DFT results

Compound & Symmetry & System & Method & Remark & Result \\
\hline
hexagonal C$_{2}$NbTa & P$\bar{6}$m2 & neutral missing niobium atom (VNb), calculated in a cell of 32 atoms & r2SCAN & - & mean outward shift of the defect site's first shell of neighbours 0.045 Å; largest shift of a host atom 0.112 Å \\
orthorhombic SeTe$_{3}$Zn$_{4}$ & Amm2 & neutral antisite tellurium on the selenium sublattice (TeSe), calculated in a cell of 32 atoms & r2SCAN & - & mean outward shift of the defect site's first shell of neighbours 0.133 Å; largest shift of a host atom 0.152 Å \\
tetragonal CoLiN$_{2}$Sr$_{2}$ & P4$_{2}$/mnm & neutral missing nitrogen atom (VN), calculated in a cell of 24 atoms & PBE & - & mean outward shift of the defect site's first shell of neighbours 0.073 Å; largest shift of a host atom 0.171 Å \\
rhombohedral AlIn$_{3}$N$_{4}$ & R3m & neutral missing indium atom (VIn) (site 1 of 3), calculated in a cell of 32 atoms & PBE & doubtful & mean outward shift of the defect site's first shell of neighbours 0.145 Å \\
Ga2PAs & P-4m2 & neutral P-on-As antisite, 32-atom cell & PBE & - & mean outward shift of the defect site's first shell of neighbours -0.065 Å; largest shift of a host atom 0.068 Å \\
trigonal GaIn$_{2}$P$_{3}$ & P3m1 & neutral antisite gallium on the phosphorus sublattice (GaP) (next to 1 Ga and 3 In), calculated in a cell of 24 atoms & PBEsol & - & mean outward shift of the defect site's first shell of neighbours 0.065 Å; largest shift of a host atom 0.132 Å \\
tetragonal GaInN$_{4}$Y$_{2}$ & P$\bar{4}$2m & neutral missing indium atom (VIn), calculated in a cell of 32 atoms & PBE & - & mean outward shift of the defect site's first shell of neighbours 0.318 Å; largest shift of a host atom 0.349 Å \\
ScGe2SbTe5 & P3m1 & neutral Ge vacancy (site 1 of 2), 36-atom cell & rev-vdW-DF2 & - & mean outward shift of the defect site's first shell of neighbours -0.047 Å; largest shift of a host atom 0.347 Å \\
trigonal Cd$_{2}$S$_{3}$SeZn$_{2}$ & P3m1 & neutral missing sulfur atom (VS) (next to 4 Cd), calculated in a cell of 32 atoms & r2SCAN & - & mean outward shift of the defect site's first shell of neighbours -0.369 Å; largest shift of a host atom 0.459 Å \\
rhombohedral Br$_{4}$LiSb & R$\bar{3}$m & neutral antisite antimony on the lithium sublattice (SbLi), calculated in a cell of 24 atoms & PBE+D3(BJ) & - & mean outward shift of the defect site's first shell of neighbours 0.041 Å; largest shift of a host atom 0.106 Å \\
orthorhombic BiMg$_{2}$O$_{12}$Sb$_{3}$ & Cmm2 & neutral missing magnesium atom (VMg) (site 1 of 2), calculated in a cell of 36 atoms & r2SCAN & - & mean outward shift of the defect site's first shell of neighbours 0.054 Å; largest shift of a host atom 0.096 Å \\
orthorhombic Al$_{2}$AsO$_{8}$P & P222 & neutral antisite arsenic on the aluminum sublattice (AsAl) (site 2 of 2), calculated in a cell of 24 atoms & PBE+D3(BJ) & - & mean outward shift of the defect site's first shell of neighbours 0.211 Å; largest shift of a host atom 0.233 Å \\